{"compound": "amorphous InGaZnO4 of low density (5.24 g/cm³)", "system": "O atom (bonded to 2 In and 2 Zn; 3.70 Å from the defect) at an O vacancy holding two H (charge +2; as one H on metal and a hydroxyl; the missing O was bonded to 2 In and 2 Zn; nearest metals In at 2.0 Å, In at 2.2 Å, Zn at 2.2 Å, Zn at 2.3 Å and Ga at 3.4 Å)", "method": "HSE06 on r²SCAN geometries", "remark": "such values missed their lab check; a learned potential made the glass", "¹⁷O quadrupole coupling C_Q (eQV_zz/h) [MHz]": 2.71}